Simulation summary

Compound & Symmetry & Method & Remark & Computed gap between filled and empty bands at the mesh's k-points, which can be wider than the band gap (0 if under 0.1 eV) [eV] \\
\hline
CsFeBO3 & P212121 & r2SCAN & - & 0.98 \\
Ba4V3O10 & Fmm2 & r2SCAN & - & 0.00 \\
orthorhombic Fe$_{11}$TiHo & Imm2, No. 44 & PBE & 4f levels left out & 0.00 \\
orthorhombic CrV$_2$Zn$_2$O$_8$ & Cmce, No. 64 & PBE+U & - & 0.00 \\
tetragonal Co$_5$SiC$_2$ & I4/mcm, No. 140 & PBE & - & 0.00 \\
monoclinic CoMn$_3$P$_4$O$_{16}$ & Pm, No. 6 & r2SCAN & - & 0.39 \\
NaV6O15 & Cm & PBE+U & - & 0.00 \\
EuCuAl4 & Cmcm & PBE+U & - & 0.00 \\